First-principles data

At the DFT-r2SCAN level, Hg<sub>2</sub>GeSe<sub>4</sub> in #82 shows an ε<sub>∞</sub> (r2SCAN) of 9.43.
At the DFT-r2SCAN level, BiLuO<sub>3</sub> in #161 shows an ε<sub>∞</sub> (r2SCAN) of 5.16.